DFT results

Q: What does r2SCAN ΔSCF on r2SCAN+rVV10 geometries give for an O atom (bonded to H and C) of intact adsorbed acetic acid on bare diamond(100), with symmetric dimers (2×1) (coverage 0.99 per nm²) (remark: a lower magnetic state wasn't used; at best metastable, as a reacted form is lower)?
A: The EB(O 1s) (adsorbate-free surface E_vac = 0, calibrated to one experimental line) is 537.69 eV.